First-principles data

La3NSi in P4/mbm by r2SCAN+rVV10 → interband imaginary permittivity ε″ at 0.5 eV 23, interband imaginary permittivity ε″ at 0.75 eV 22, interband imaginary permittivity ε″ at 1 eV 17, interband imaginary permittivity ε″ at 1.25 eV 17, interband imaginary permittivity ε″ at 1.5 eV 17, interband imaginary permittivity ε″ at 2 eV 13
Ga2NbPt8 in C2/m by r²SCAN → interband imaginary permittivity ε″ at 3 eV 19, interband imaginary permittivity ε″ at 5 eV 7.7